Simulation summary

compound & symmetry & functional & result \\
\hline
AuGaSe2 & P42/m & HSE06 & theoretical minimum vertical gap between the valence and conduction bands 3.44 eV; theoretical electronic band gap Eg with SOC included 2.72 eV; theoretical SOC-corrected minimum direct gap 3.34 eV \\
intermetallic LaNiCuIn5 & Imm2 & r2SCAN & intensity reflection coefficient at 450 nm 61 %; intensity reflection coefficient at 550 nm 60 %; intensity reflection coefficient at 633 nm 61 %; intensity reflection coefficient at 650 nm 62 % \\